According to r2SCAN+rVV10, B-substituted wurtzite GaN (8.33% cation-site substitution) ((0001) film, 0% biaxial strain, one Ga44B4N48 SQS, lowest-barrier unconstrained switching path found, 48 f.u.) has a transition-state cell volume normalized per cation site of 22.03 Å³, a c/a ratio at the transition state of 1.667 and a calculated electronic band gap (at the transition state) of 2.44 eV.
At the r2SCAN+rVV10 level, polar orthorhombic (Pca21) HfO2 with Y on 3.12% of the cation sites and Nb on 3.12% of the cation sites (stress-free, one quasi-random Hf30YNbO64 cell, uniform polarization reversal with the polar and spacer layers swapping roles) (remark: another path to the same state is lower) shows a transition-state cell volume normalized per cation site of 35.32 Å³ and a calculated electronic band gap (at the transition state) of 3.98 eV.
According to r2SCAN+rVV10, t-phase HfO2 (P42/nmc) with 3.12% Mg (cation-site basis) and 1.56% compensating O vacancies (O-site basis) (epitaxially strained to the (001) plane of the polar phase at -1% biaxial strain, in its own lowest-energy orientation, single Hf31MgO63 SQS) (remark: the tetragonal cell is distorted, and is tetragonal only on average) has a cell volume divided by the number of cation sites of 32.80 Å³ and a mean biaxial stress (tension positive) of -3.2 GPa.
At the r2SCAN+rVV10 level, polar orthorhombic (Pca21) ZrO2 with Ti on 6.25% of the cation sites ((111) film at +3% biaxial strain, one quasi-random Zr30Ti2O64 cell, uniform polarization reversal with the polar and spacer layers swapping roles) (remark: the polar phase is strongly distorted; another path to the same state is lower) shows a transition-state cell volume normalized per cation site of 36.14 Å³ and a calculated electronic band gap (at the transition state) of 3.85 eV.
At the r2SCAN+rVV10 level, polar orthorhombic (Pca21) HfO2 with Sc on 6.25% of the cation sites and compensating vacancies on 1.56% of the O sites ((111) film, -3% biaxial strain, one Hf30Sc2O63 SQS) shows a cell volume divided by the number of cation sites of 32.01 Å³, a ⟨δ_polar⟩ of the anions from fluorite sites of 0.288 Å and a mean biaxial stress (tension positive) of -13.5 GPa.
At the r2SCAN+rVV10 level, polar orthorhombic (Pca21) Hf0.5Zr0.5O2 with Y on 6.25% of the cation sites and compensating vacancies on 1.56% of the O sites (uniform switching with polar-spacer interchange, (001) film, ε_biax = -1%, one quasirandom Hf15Zr15Y2O63 cell) shows a transition-state cell volume normalized per cation site of 33.39 Å³ and a calculated electronic band gap (at the transition state) of 4.09 eV.
According to r2SCAN+rVV10, rock salt Al0.83Sc0.17N with compensating vacancies on 4.17% of the cation sites and compensating vacancies on 4.17% of the N sites (stress-free, Al38Sc8N46 SQS supercell, one configuration) has a cell volume divided by the number of cation sites of 17.69 Å³.
At the r2SCAN+rVV10 level, wurtzite AlN with In on 8.33% of the cation sites, with the dopants confined to every second basal plane (stress-free, Al44In4N48 cell, uniform polarization reversal through the layered hexagonal structure) shows a transition-state cell volume normalized per cation site of 20.25 Å³, a c/a ratio at the transition state of 1.274 and a calculated electronic band gap (at the transition state) of 3.27 eV.
According to r2SCAN+rVV10, non-polar orthorhombic (Pbcn) HfO2 with Al on 12.5% of the cation sites and Ta on 12.5% of the cation sites (stress-free, one quasi-random Hf24Al4Ta4O64 cell) has a cell volume divided by the number of cation sites of 34.88 Å³.
At the r2SCAN+rVV10 level, Pca21-phase Hf0.5Zr0.5O2 with yttrium on 6.25% of its cation sites, 1.56% of its O sites vacant to compensate and a further 3.12% vacant without compensation (zero external stress, single Hf15Zr15Y2O61 SQS cell, concerted ferroelectric switching via tetragonal geometry) shows a transition-state cell volume normalized per cation site of 33.75 Å³ and a calculated electronic band gap (at the transition state) of 1.35 eV.
According to r2SCAN+rVV10, polar orthorhombic (Pca21) HfO2 with Al on 6.25% of the cation sites and compensating vacancies on 1.56% of the O sites ((001) film, +1% biaxial strain, one Hf30Al2O63 SQS, lowest-barrier unconstrained switching path found, 32 f.u.) has a transition-state cell volume normalized per cation site of 33.47 Å³ and a calculated electronic band gap (at the transition state) of 4.23 eV.
According to r2SCAN+rVV10, ZrO2 + 3.12 at.% La + 3.12 at.% Ta (cation basis), orthorhombic Pbca, antipolar (stress-free, Zr30LaTaO64 SQS supercell, one configuration) has a cell volume divided by the number of cation sites of 33.90 Å³.